Computed values

ordered SnS1.5Te0.5, nanosheet; r²SCAN; E_vac − E_CBM 5.32 eV